Calculated properties

## reaction Mo((CH3)3CN)2Cl2(g) + 2 HCHO(g) → Mo(s) + 3/2 CH3C(CH2)CH3(g) + 2 HCN(g) + 2 CO(g) + 3 H2(g) + 2 HCl(g)
RPBE//rev-vdW-DF2 results
remark: this method missed its lab check, putting depositions too far uphill
electronic energy change of the reaction, ΔE: 5.78 eV
reaction free energy at 200 °C with each gas at 1 bar: -0.33 eV
reaction free energy at 300 °C with each gas at 1 bar: -1.39 eV
reaction free energy at 400 °C with each gas at 1 bar: -2.46 eV